DFT results

## Y-V-Ga compound YV2Ga2 (#139), under 15 GPa pressure
r2SCAN+SOC results
density of states within about 0.2 eV of the Fermi level: 0.832 states/eV per atom

## Zr-Rh-Al compound ZrRhAl2 (#123)
PBEsol results
density of states within about 0.2 eV of the Fermi level: 0.621 states/eV per atom
mean Fermi velocity: 4.326 10⁵ m/s
shear modulus (Hill average): 63.50 GPa
Young's modulus (Hill average): 166.3 GPa
elastic constant C11: 206.3 GPa
elastic constant C12: 144.3 GPa

## Mg-Hf-Fe compound MgHfFe4 (#216)
PBEsol results
density of states within about 0.2 eV of the Fermi level: 0.750 states/eV per atom
spin polarisation near the Fermi level: 18.28 %
shear modulus (Hill average): 90.77 GPa
Young's modulus (Hill average): 230.6 GPa
elastic constant C11: 269.9 GPa
elastic constant C12: 116.1 GPa

## Mg-Hf-Zn-Ga compound MgHfZnGa (#47), +0.75% (010) biaxial strain
mBEEF results
density of states within about 0.2 eV of the Fermi level: 0.335 states/eV per atom
mean Fermi velocity: 6.440 10⁵ m/s
energy relative to the unstrained cell: 1.578 meV/atom
mean in-plane stress, positive in tension: 1.412 GPa

## vanadium tungsten germanide (V6WGe) (#200)
LDA (VWN) results
density of states within about 0.2 eV of the Fermi level: 0.863 states/eV per atom

## hafnium indium gallium oxide (Hf4InGaO2) (#187)
r2SCAN results
density of states within about 0.2 eV of the Fermi level: 0.529 states/eV per atom

## Cs-Sn-Bi compound CsSn4Bi3 (#123)
r2SCAN results
density of states within about 0.2 eV of the Fermi level: 0.450 states/eV per atom

## ordered Sn0.25Si0.75 (#187), keeping the GeSi3 lattice
optPBE-vdW results
density of states within about 0.2 eV of the Fermi level: 0.124 states/eV per atom

## Co-Sn compound CoSn (#11), keeping the AuSn lattice
AM05 results
density of states within about 0.2 eV of the Fermi level: 1.187 states/eV per atom
mean Fermi velocity: 2.621 10⁵ m/s
spin polarisation near the Fermi level: -58.07 %
largest spin moment on one atom: 1.539 μB

## MnFe2ZnN (P4/mmm), -1% biaxial strain in the (110) plane
vdW-DF-C09 results
density of states within about 0.2 eV of the Fermi level: 1.171 states/eV per atom
spin polarisation near the Fermi level: -15.88 %
largest spin moment on one atom: 2.345 μB

## La-Cu-Bi compound LaCuBi2 (#129)
vdW-DF-cx results
remark: doubtful
density of states within about 0.2 eV of the Fermi level: 0.369 states/eV per atom

## SrHfCu4Al2 (P-6m2), on the lattice of CaHfCu4Al2
r2SCAN results
density of states within about 0.2 eV of the Fermi level: 0.454 states/eV per atom

## 1T-TiS2, +2% uniaxial strain parallel to [11-20]
rVV10 results
density of states within about 0.2 eV of the Fermi level: 0.145 states/eV per atom
energy relative to the unstrained cell: 2.923 meV/atom
uniaxial stress, positive in tension: 2.437 GPa

## LuIr4Au (F-43m), on the lattice of LuNi4Au
WC results
density of states within about 0.2 eV of the Fermi level: 0.859 states/eV per atom

## Ru-Rh-Al compound Ru2RhAl3 (#65)
r2SCAN+rVV10 results
density of states within about 0.2 eV of the Fermi level: 0.607 states/eV per atom

## Ta-V-Ga compound TaVGa (#74), -1% (100) biaxial strain
r2SCAN results
density of states within about 0.2 eV of the Fermi level: 0.662 states/eV per atom
energy relative to the unstrained cell: 3.359 meV/atom
mean in-plane stress, positive in tension: -3.698 GPa